{"compound": "GaRbF₄", "space_group": "P4/mmm, tetragonal", "method": "PBEsol", "remark": "doubtful", "harmonic average of the effective mass of holes over crystal directions [m₀]": 3.801}
{"compound": "MgBa₃O₄", "space_group": "R-3c, rhombohedral", "method": "r2SCAN", "remark": "doubtful", "harmonic average of the effective mass of holes over crystal directions [m₀]": 1.248}
{"compound": "CdHg3Zn2Te6", "space_group": "P3m1", "method": "r2SCAN", "remark": "doubtful: the gap is so narrow that the bands may be inverted", "harmonic average of the effective mass of holes over crystal directions [m₀]": 0.077}
{"compound": "LaYV2O8", "space_group": "I-4m2", "method": "HSE06", "remark": "doubtful", "harmonic average of the effective mass of holes over crystal directions [m₀]": 4.148}